First-principles data

Calculations on CaMn<sub>2</sub>Sb<sub>2</sub>(11-20) (space group #164) (6.3 Å film) with SevenNet-l3i5 (machine-learned potential) (remark: not the ground state) yield a surface energy γ of 0.52 J m-2.
With GGA-PBEsol, we obtain for HfV<sub>2</sub>Ga<sub>4</sub>(101) (space group #139) (8.0 Å film) a surface energy γ of 1.74 J m-2.
With r²SCAN, we obtain for Zn<sub>3</sub>Al(110) (space group #123) (7.8 Å film) a surface energy γ of 1.05 J m-2.
Calculations on ordered Cd<sub>0.4</sub>Zn<sub>0.6</sub>S<sub>0.8</sub>Se<sub>0.2</sub>(100) (space group #44) (3.9 Å film) with MACE-MPA-0+D3(BJ) (machine-learned potential) yield a surface energy γ of 0.48 J m-2.